{"formula": "low-density amorphous structure of InGaZnO4 at 5.53 grams per cubic centimetre", "case": "O atom (bonded to 3 In and 1 Ga; to 2 In and 1 Ga without the defect; 2.65 Å from the defect) at an O vacancy (charge 0; the missing O was bonded to 2 In and 2 Ga; nearest metals Ga at 1.7 Å, In at 1.8 Å, In at 2.4 Å, Ga at 2.5 Å and In at 3.3 Å)", "xc": "DFT (r2SCAN)", "remark": "not checked against measurements; a learned potential made the glass; with the core hole its sign may differ", "O 1s XPS binding energy shift (initial-state approximation) referenced to the mean of all O sites in the defect-free film [eV]": 0.00, "initial-state O 1s core-level shift (CLS) from the same atom's binding energy in the pristine structure [eV]": 0.11}